Computed values

MgPbGe2N4 (space group Cm); rev-vdW-DF2 (remark: doubtful); harmonic mean of the directional hole effective masses 1.062 m0
TaSnSe4 (space group P2/m), +3% uniaxial strain along [001]; LDA; mean atomic volume 24.1 Å^3/atom
Hf3SnO8 (space group Cmmm); HSE06@PBE; calculated bandgap energy 3.83 eV
FeZnPBr (space group R3m); rev-vdW-DF2 (remark: not the ground state); net spin moment 0.68 Bohr magnetons per atom
anatase-type ZrO2 (space group I41/amd); PBE; G_H 39.53 GPa; E_VRH 110.2 GPa; second-order elastic constant C11 309.0 GPa; second-order elastic constant C12 104.4 GPa; second-order elastic constant C13 134.3 GPa [lab value: ZrO2 (baddeleyite, P21/c): shear modulus 97 GPa; ZrO2 (phase not stated): Young's modulus 200 GPa]
ordered In0.5Al0.5As0.5P0.5 (space group Pmm2); PW91; calculated minimum direct energy gap 1.070 eV
Zn3SeTe2 (space group P3m1); GLLB-SC; calculated bandgap energy 1.09 eV
ordered InSb0.25P0.75 (space group P-43m); GFN1-xTB (tight binding); lowest optical phonon frequency at Γ (imaginary shown as negative) 22.95 cm-1
Ge3Si3N8 (space group R3), -4.5% biaxial strain in the (0001) plane; PBE (remark: doubtful); harmonic mean of the directional hole effective masses 1.280 m0
GaAlPBi (space group P1); PBE; mean atomic volume 26.5 Å^3/atom
B2 TiRu (space group Pm-3m), -0.8% biaxial strain in the (001) plane; PET-OMAD-S (machine-learned potential); lowest optical phonon frequency at Γ (imaginary shown as negative) 221.5 cm-1
Zn2CdSe3 (space group Cmc21); r²SCAN; calculated bandgap energy 1.57 eV
YScIn2N4 (space group Fmmm), +1.5% uniaxial strain along [010]; PBE; mean atomic volume 13.2 Å^3/atom
TiSiO4 (space group P2), +1.5% shear strain between [100] and [001]; WC (remark: doubtful); harmonic mean of the directional hole effective masses 2.157 m0
ordered Cd0.4Mg0.6Se0.4Te0.6 (space group Cm); revPBE; mean atomic volume 33.1 Å^3/atom
Gd2CuHgAl6 (space group P4mm); PBE+U; net spin moment 0.00 Bohr magnetons per atom